trigonal V$_3$Te$_2$Br$_4$ in P$\bar{3}$m1, No. 164 by r2SCAN+rVV10 → density 5.26 g/cm³, energy above competing phases 42 meV/atom, cohesive energy 3.85 eV/atom, states at Fermi level 0.16 per eV per atom
tetragonal Ir$_4$Al$_5$ in I4/mmm, No. 139 by DFT (r2SCAN) → density 12.20 g/cm³, energy above competing phases 83 meV/atom, cohesive energy 6.06 eV/atom, states at Fermi level 0.35 per eV per atom
tetragonal Nb$_6$Ni$_{16}$Ge$_3$As$_4$ in I4/mmm, No. 139 by DFT (r2SCAN) → density 9.14 g/cm³, energy above competing phases 49 meV/atom, cohesive energy 5.06 eV/atom, states at Fermi level 0.79 per eV per atom
trigonal CuAu$_2$Al$_2$ in P$\bar{3}$m1, No. 164 by DFT-LDA → density 10.81 g/cm³, energy above competing phases 108 meV/atom, states at Fermi level 0.25 per eV per atom
cubic K$_4$YSb$_3$Te$_8$ in P4$_3$32, No. 212 by r2SCAN+rVV10 → density 4.87 g/cm³, cohesive energy 3.13 eV/atom
Ga4AlN5 in I-4m2 by r2SCAN+rVV10 → density 5.62 g/cm³, energy above competing phases 11 meV/atom, cohesive energy 4.88 eV/atom
orthorhombic LiGaAl$_2$O$_2$N$_2$ in Pmc2$_1$, No. 26 by hybrid DFT (HSE06) → density 3.77 g/cm³
cubic CsTaW$_3$O$_{12}$ in P2$_1$3, No. 198 by DFT (PBEsol) → density 6.36 g/cm³, energy above competing phases -7 meV/atom